Within r2SCAN, Y12Co35PtB24 in Cmmm is found to have a B_0 of 207 GPa.